DFT results

Cu2TiAl (Fm-3m), (110) surface, slab: large | RPBE | RPBE ΔE_ads(*H): -0.51 eV
2H-molybdenum ditelluride (P6_3/mmc, no. 194), Te monovacancy (V_Te) | the study of a defect in HSE06 (with r2SCAN+rVV10's lattice and size correction) | defect acceptor charge transition level (CTL) relative to EV from the HSE06 hybrid functional: 0.63 eV | distance of the deepest anion-vacancy transition level from the closest band edge in HSE06: 0.57 eV
zincblende boron phosphide | G0W0 with the Wannier-Mott model (from r2SCAN) (remark: with the binding by the Wannier-Mott model) | G0W0-BSE energy of the first direct exciton: 4.49 eV
Mg2Sn3O8 (P4_332, no. 212) | DFT-HSE06 | V/N: 12.7 Å³/atom